r2SCAN+rVV10 predicts that aniline adsorbed on α-cristobalite SiO2(101) with 4.9 F per nm² (not dissociated, surface concentration 0.61E14 cm-2) (remark: not checked against measurements) has a binding energy to the surface (negative if bound) of -0.49 eV.